- InGaAsSb in P3m1, (11$\bar{2}$0) surface, 6.4 Å thick layer: PBE+D3 ionisation energy 4.89 eV
- TaMoS$_4$ in P$\bar{6}$m2, gallium on the molybdenum site, 1 out of 4: SevenNet-l3i5 (machine-learned potential) (remark: doubtful: it includes the strain energy of another functional's geometry) substitution energy 2.83 eV
- GeSSe in P$\bar{3}$m1, hafnium on the germanium site (next to 6 S), 1 out of 8: r²SCAN+D3(BJ) electronic DOS in a window of about ±0.4 eV centered on the Fermi energy 0.166 states/eV per atom
- HfTiGeSi3 in C2: DFT-PBE electronic DOS in a window of about ±0.4 eV centered on the Fermi energy 0.339 states/eV per atom